Crystal & Space group & Functional & Remark & Average electron effective mass [m_0] \\
\hline
F4 La2 S2 Sr1 & I4/mmm & HISS+SOC & - & 0.46 \\
Hg1 Mg3 S3 Te1 & Pmm2 & LDA & - & 0.17 \\
AgMg2GaSe4 & I-42m & r2SCAN & - & 0.17 \\
Na1 O2 P1 Pt1 S2 & Ima2 & PBEsol & doubtful & 1.68 \\
Cd1 In2 O6 Sn1 & R3 & LDA & - & 0.16 \\
Ba2 Ga1 O6 V1 & Fm-3m & HSE06 & - & 1.64 \\
Li2Bi2O2SSe & P4mm & r2SCAN+rVV10 & - & 0.28 \\
K2CaHfS4 & P2/m & vdW-DF2 & - & 0.63 \\
Zn2Sc3InO8 & R-3m & r2SCAN+D3(BJ)-ATM & - & 0.37 \\
K2 O5 S1 Se1 & P1 & PBEsol & doubtful & 3.81 \\
Pb3CaTe4 & Cmmm & r2SCAN & doubtful & 0.15 \\
Ge1 N8 Sn3 Zn4 & P1 & TM & - & 0.08 \\